{"formula": "Pt8MgLa3", "sg": "R3m", "xc": "r2SCAN", "real dielectric function ε1(633 nm)": 2.6, "ε″(633 nm)": 20}
{"formula": "Pt4Sr3Si2", "sg": "C2/m", "xc": "r2SCAN", "real dielectric function ε1(633 nm)": -0.17, "ε″(633 nm)": 11}
{"formula": "GaIrRhNb", "sg": "I-4m2", "xc": "r2SCAN", "real dielectric function ε1(633 nm)": 15, "ε″(633 nm)": 24}
{"formula": "Ti2Hf3Ge3", "sg": "P63/mcm", "xc": "r2SCAN", "real dielectric function ε1(633 nm)": 12, "ε″(633 nm)": 22}